* LiTiNO (Pmmn): DFT (PBEsol) (remark: doubtful) average high-frequency dielectric constant 9.049, directionally averaged long-wavelength refractive index 3.008
* ordered Mg0.5Hg0.25Zn0.25Te0.75Se0.25 (Pm): DFT (PBEsol) (remark: doubtful) average high-frequency dielectric constant 8.249, directionally averaged long-wavelength refractive index 2.872
* Mg3Zn2S4Te (P1): r2SCAN+D3(BJ)-ATM average high-frequency dielectric constant 4.757, directionally averaged long-wavelength refractive index 2.181
* Mg3Nb2O8 (R-3m): r2SCAN+D3(BJ) average high-frequency dielectric constant 3.383, directionally averaged long-wavelength refractive index 1.839, optical birefringence (extraordinary minus ordinary) 0.033